Calculated properties

c-silicon, Cr_i–In_Si complex, charge +1, spin 2, about Cs symmetry, nucleus: Cr with 9 Si at 2.52 to 2.85 Å and 1 In at 2.61 Å, part of the defect and with the most spin / r2SCAN on HSE06 geometries (remark: not checked against measurements) / CQ(⁵³Cr): 10.2 MHz
alpha-Al2O3 (R-3c), Cr on Al's site, charge +2, spin 1/2, about C1 symmetry, nucleus: Cr with 6 O at 1.68 to 1.98 Å, part of the defect and with the most spin / DD-PBE0 on HSE06 geometries (remark: not checked against measurements) / CQ(⁵³Cr): -31.2 MHz
cubic boron nitride, Cr_B, charge -1, spin 2, about Cs symmetry, nucleus: Cr with 4 N at 1.84 to 1.87 Å, part of the defect and with the most spin / r2SCAN on HSE06 geometries (remark: not checked against measurements) / CQ(⁵³Cr): -53.7 MHz
sinoite (disilicon dinitride oxide), Cr_Si, charge +1, spin 1/2, about C1 symmetry, nucleus: Cr with 1 O at 1.70 Å and 3 N at 1.75 to 1.77 Å, part of the defect and with the most spin / hybrid DFT (HSE06) (remark: not checked against measurements) / CQ(⁵³Cr): -20.4 MHz / quadrupolar asymmetry parameter ηQ: 0.83